DFT results

## AlAs<sub>4</sub>Ga<sub>2</sub>In [P-42m, #111]
DFT (PBEsol) results
lowest optical-branch frequency at the BZ center (negative for an imaginary mode): 57.72 cm-1
average lattice thermal conductivity at 300 K: 19.71 W/mK
lattice thermal conductivity perpendicular to the c axis at 300 K: 19.46 W/mK
phonon thermal conductivity along the c-axis at 300 K: 20.21 W/mK
average κ<sub>L</sub> at 300 K (isotopically pure): 19.85 W/mK

## Mg<sub>6</sub>ScY [P4/mmm, #123]
DFT-LDA results
lowest optical-branch frequency at the BZ center (negative for an imaginary mode): 100.4 cm-1

## AgCuNa<sub>2</sub>Te<sub>2</sub> [P-6m2, #187]
PET-MAD-S 1.6+D3(BJ) (machine-learned potential) results
lowest optical-branch frequency at the BZ center (negative for an imaginary mode): -38.70 cm-1

## Cd<sub>3</sub>LiPt<sub>4</sub> [I4/mmm, #139]
r2SCAN meta-GGA results
lowest optical-branch frequency at the BZ center (negative for an imaginary mode): 66.03 cm-1

## Cd<sub>2</sub>SSe [P-4m2, #115]
DFT-LDA results
lowest optical-branch frequency at the BZ center (negative for an imaginary mode): 40.36 cm-1

## Rb3AuBr2 [Immm]
DFT (PBEsol) results
lowest optical-branch frequency at the BZ center (negative for an imaginary mode): 34.81 cm-1
orientationally averaged electronic relative permittivity ε<sub>r</sub>,∞: 2.958
long-wavelength index of refraction (isotropic average): 1.720

## CCrV [P3m1, #156], keeping the HfCrC lattice
MACE-MPA-0 (machine-learned potential) results
lowest optical-branch frequency at the BZ center (negative for an imaginary mode): 171.8 cm-1

## Mg<sub>4</sub>O<sub>8</sub>SiSn [I-4, #82]
r²SCAN+D3(BJ)-ATM results
lowest optical-branch frequency at the BZ center (negative for an imaginary mode): 100.4 cm-1
orientationally averaged electronic relative permittivity ε<sub>r</sub>,∞: 2.871
long-wavelength index of refraction (isotropic average): 1.694
birefringence (n<sub>e</sub> − n<sub>o</sub>): 0.000